## La6Co2Mn (space group P-31m)
HSE06 results
computed bandgap energy: 0.00 eV

## Ni$_4$Ta$_3$ (space group No. 139)
LDA (VWN) results
computed bandgap energy: 0.00 eV

## AlB$_2$N$_2$P (space group No. 44)
MS2 results
computed bandgap energy: 0.00 eV

## SnAl$_4$SiTe$_2$ (space group No. 82)
HSE06 results
computed bandgap energy: 1.55 eV

## VMg$_2$O$_3$ (space group No. 71)
N12-SX results
computed bandgap energy: 3.37 eV

## WV$_2$SiGe$_5$ (space group No. 1)
vdW-DF2 results
computed bandgap energy: 0.00 eV

## GeSeTe (space group No. 71)
HSE06+D3(BJ) results
computed bandgap energy: 0.00 eV

## P8SeS5 (space group C2/m)
HSE06+D3(BJ) results
computed bandgap energy: 0.00 eV

## Ga$_5$Cu$_3$Ru (space group No. 119), under 10 GPa pressure
r2SCAN results
computed bandgap energy: 0.00 eV

## InCr (space group No. 227)
mBEEF results
computed bandgap energy: 0.00 eV

## tetragonal Ru$_2$Sr$_3$O$_7$
r2SCAN results
computed bandgap energy: 0.00 eV

## La$_2$RbTlO$_4$ (space group No. 187)
DSH results
computed bandgap energy: 3.71 eV